Calculated properties

crystal  space group  functional  result
Sr3Ge5  Cmcm  DFT-r2SCAN  plasma frequency 2.60 eV; rms Fermi velocity 4.07 ×10⁵ m/s; resistivity times mean free path 31.2 ×10⁻¹⁶ Ω m²; lowest plasma frequency 2.30 eV; highest plasma frequency 2.77 eV; resistivity times mean free path along best axis 28.2 ×10⁻¹⁶ Ω m²
DyAgSi  P-62m, #189  DFT-r2SCAN  sunlight absorbed by an opaque piece 51 %; daylight through a 10 nm film 25 %; width of hyperbolic range 0.00 eV; mean interband ε2 from 800 to 2500 nm 20
Rb2NaAlCl6  Fm-3m, #225  r²SCAN+rVV10  electron density of states mass 0.46 m_e; effective density of conduction states at 300 K 7.8e+18 per cm³; distance to the next conduction band 1.29 eV; hole mass 2.1 m_e; hole density of states mass 7.8 m_e; effective density of valence states at 300 K 5.5e+20 per cm³
Ac2B4O9  P-1  DFT-r2SCAN  mean Bader basin volume (Ac) 20.6 Å³; mean Bader basin volume (B) 1.3 Å³; mean Bader basin volume (O) 13.2 Å³
C4HF3N2O  P2_1/c, #14  r²SCAN+rVV10  mean Bader basin volume (C) 6.5 Å³; mean Bader basin volume (H) 2.2 Å³; mean Bader basin volume (O) 17.7 Å³; mean Bader basin volume (N) 13.9 Å³; mean Bader basin volume (F) 14.8 Å³
Hf8C4N3  C2/m, #12  DFT-r2SCAN  theoretical band gap with spin-orbit coupling 0.00 eV
KLi3SiS4  P-1, #2  DFT-r2SCAN  energy above hull 0.0 meV/atom; cohesive energy 3.82 eV/atom; density 1.92 g/cm³
SrCuScSe3  P2_1/m, #11  DFT-r2SCAN  distance to the next valence band 0.24 eV
EuRu2Ge2  I4/mmm, #139  DFT-r2SCAN  energy of formation -0.61 eV per atom
V2Al3  P4/m  DFT-r2SCAN  theoretical band gap 0.00 eV
CsRbIn2Br8  I-4  r²SCAN+rVV10  mean Bader charge (Cs) 0.85 e; mean Bader charge (Rb) 0.87 e; mean Bader charge (In) 1.49 e; mean Bader charge (Br) -0.59 e
Y3AlTiS7  P6_3, #173  DFT-r2SCAN  shear modulus 37.8 GPa; Young's modulus 95.0 GPa; Poisson ratio 0.26; density 3.77 g/cm³; hydrostatic bulk modulus 65.0 GPa; universal anisotropy index 0.10
LiTaO3  Pnma, #62  r²SCAN + SOC  valence spin splitting 0.00 meV; valence spin splitting coefficient α 0.00 eV Å; conduction spin splitting 0.00 meV; conduction spin splitting coefficient α 0.00 eV Å
HfCrAl  Amm2, #38  DFT-r2SCAN  mean Bader basin volume (Hf) 16.9 Å³; mean Bader basin volume (Cr) 16.9 Å³; mean Bader basin volume (Al) 17.0 Å³
Tl3Np2TiS6  C2/m  DFT-HSE06  theoretical least direct gap 1.53 eV
Pt2Te3  R-3c, #167  r²SCAN+rVV10  electrons per atom (filled shells, Pt 5d) 8.8; band centre from the Fermi level (filled shells, Pt 5d) -3.95 eV; electrons per atom (filled shells, Te 5s) 1.9; band centre from the Fermi level (filled shells, Te 5s) -12.10 eV; electrons per atom (filled shells, Te 5p) 4.1; band centre from the Fermi level (filled shells, Te 5p) -4.07 eV